DFT results

Task: estimate the r²SCAN result for La₂Pd₆Si (space group R3̄m).
Answer: mean Bader atomic volume of lanthanum 19.8 Å³, mean Bader atomic volume of palladium 19.4 Å³ and mean Bader atomic volume of silicon 12.4 Å³

Task: estimate the r²SCAN result for Ca₄Ga₅Rh₉ (space group R3̄m).
Answer: mean Bader atomic volume of calcium 13.4 Å³, mean Bader atomic volume of rhodium 20.9 Å³ and mean Bader atomic volume of gallium 13.8 Å³

Task: estimate the r²SCAN result for AsCHfV (space group P3̄m1).
Answer: mean Bader atomic volume of hafnium 12.3 Å³, mean Bader atomic volume of vanadium 9.0 Å³, mean Bader atomic volume of carbon 12.9 Å³ and mean Bader atomic volume of arsenic 20.6 Å³

Q: What does r2SCAN+rVV10 give for Ba₃I₈Rb₂ (space group C2/m)?
A: The mean Bader atomic volume of rubidium is 30.7 Å³, the mean Bader atomic volume of barium is 29.7 Å³ and the mean Bader atomic volume of iodine is 60.5 Å³.

Q: What does r2SCAN+U+rVV10 give for CrI₆Tl₄ (space group P4/mnc)?
A: The mean Bader atomic volume of thallium is 30.6 Å³, the mean Bader atomic volume of chromium is 14.0 Å³ and the mean Bader atomic volume of iodine is 43.2 Å³.

Q: What does r2SCAN+rVV10 give for Ga₂I₄InK (space group P2/m)?
A: The mean Bader atomic volume of potassium is 22.1 Å³, the mean Bader atomic volume of indium is 32.3 Å³, the mean Bader atomic volume of gallium is 25.1 Å³ and the mean Bader atomic volume of iodine is 50.2 Å³.

Q: What does r²SCAN give for IrLa₂Mg₄Rh (space group Amm2)?
A: The mean Bader atomic volume of lanthanum is 25.8 Å³, the mean Bader atomic volume of magnesium is 11.7 Å³, the mean Bader atomic volume of rhodium is 41.3 Å³ and the mean Bader atomic volume of iridium is 43.9 Å³.

Task: estimate the r²SCAN result for Zr3Pd2ZnAl3 (space group P-62m).
Answer: mean Bader atomic volume of zirconium 14.9 Å³, mean Bader atomic volume of palladium 24.9 Å³, mean Bader atomic volume of zinc 21.8 Å³ and mean Bader atomic volume of aluminum 14.1 Å³

Task: estimate the r2SCAN+rVV10 result for Rb2HfBr4Cl2 (space group C2/m).
Answer: mean Bader atomic volume of rubidium 28.4 Å³, mean Bader atomic volume of hafnium 12.0 Å³, mean Bader atomic volume of bromine 37.3 Å³ and mean Bader atomic volume of chlorine 31.9 Å³

Q: What does r²SCAN give for Al₂Pt₈Rh (space group C2/m)?
A: The mean Bader atomic volume of rhodium is 14.0 Å³, the mean Bader atomic volume of platinum is 17.5 Å³ and the mean Bader atomic volume of aluminum is 4.6 Å³.

Q: What does r²SCAN give for BiO₆TaTi (space group P3̄1c)?
A: The mean Bader atomic volume of bismuth is 17.7 Å³, the mean Bader atomic volume of titanium is 6.8 Å³, the mean Bader atomic volume of tantalum is 9.0 Å³ and the mean Bader atomic volume of oxygen is 13.9 Å³.

Task: estimate the r²SCAN result for Ru₃W (space group Imm2).
Answer: mean Bader atomic volume of tungsten 13.5 Å³ and mean Bader atomic volume of ruthenium 14.3 Å³

Task: estimate the r²SCAN result for MnPdPtSc (space group Pmmm).
Answer: mean Bader atomic volume of scandium 9.8 Å³, mean Bader atomic volume of manganese 11.9 Å³, mean Bader atomic volume of palladium 19.7 Å³ and mean Bader atomic volume of platinum 23.0 Å³

Task: estimate the r²SCAN result for Ba₂InRh₄Sb₃ (space group P4̄m2).
Answer: mean Bader atomic volume of barium 24.8 Å³, mean Bader atomic volume of rhodium 22.3 Å³, mean Bader atomic volume of indium 19.9 Å³ and mean Bader atomic volume of antimony 24.2 Å³

Q: What does r2SCAN+rVV10 give for selenium disulfide (SeS₂) (space group P1)?
A: The mean Bader atomic volume of selenium is 31.2 Å³ and the mean Bader atomic volume of sulfur is 26.1 Å³.

Q: What does r2SCAN+rVV10 give for C₁₈H₂₄N₂O₄Pd (space group P1̄)?
A: The mean Bader atomic volume of nitrogen is 12.3 Å³, the mean Bader atomic volume of hydrogen is 6.1 Å³, the mean Bader atomic volume of palladium is 15.5 Å³, the mean Bader atomic volume of carbon is 9.7 Å³ and the mean Bader atomic volume of oxygen is 16.0 Å³.

Q: What does r2SCAN+rVV10 give for ScSbTe3 (space group Pnma)?
A: The mean Bader atomic volume of scandium is 11.8 Å³, the mean Bader atomic volume of antimony is 28.8 Å³ and the mean Bader atomic volume of tellurium is 40.5 Å³.

Q: What does r²SCAN give for Cd₃F₈Tl₂ (space group C2/m)?
A: The mean Bader atomic volume of thallium is 32.2 Å³, the mean Bader atomic volume of cadmium is 14.9 Å³ and the mean Bader atomic volume of fluorine is 16.4 Å³.

Q: What does r²SCAN give for Sr2RuO5 (space group Pnma)?
A: The mean Bader atomic volume of strontium is 16.0 Å³, the mean Bader atomic volume of ruthenium is 9.2 Å³ and the mean Bader atomic volume of oxygen is 13.0 Å³.

Task: estimate the r²SCAN result for Ga₂Pt₉W (space group P4/mmm).
Answer: mean Bader atomic volume of tungsten 12.3 Å³, mean Bader atomic volume of platinum 16.4 Å³ and mean Bader atomic volume of gallium 10.7 Å³

Task: estimate the r²SCAN result for niobium gallium carbide (Nb₂GaC) (space group R3̄m).
Answer: mean Bader atomic volume of niobium 13.7 Å³, mean Bader atomic volume of gallium 20.0 Å³ and mean Bader atomic volume of carbon 11.1 Å³

Task: estimate the r²SCAN result for Ti3VIn2 (space group P-3m1).
Answer: mean Bader atomic volume of titanium 13.3 Å³, mean Bader atomic volume of vanadium 17.2 Å³ and mean Bader atomic volume of indium 25.5 Å³

Q: What does r2SCAN+U+rVV10 give for PbMn5Br12 (space group C2/m)?
A: The mean Bader atomic volume of lead is 23.9 Å³, the mean Bader atomic volume of manganese is 12.4 Å³ and the mean Bader atomic volume of bromine is 35.1 Å³.

Task: estimate the r²SCAN result for InOs₂Pa₂ (space group P4/mbm).
Answer: mean Bader atomic volume of protactinium 19.8 Å³, mean Bader atomic volume of osmium 22.0 Å³ and mean Bader atomic volume of indium 21.4 Å³